According to r2SCAN, orthorhombic SnAuCa [No. 44] has an ε<sub>1</sub> at 633 nm of 7.6 and an ε″(633 nm) of 19. According to r2SCAN, cubic Al<sub>20</sub>V<sub>2</sub>Y [No. 227] has an ε<sub>1</sub> at 633 nm of -12 and an ε″(633 nm) of 28.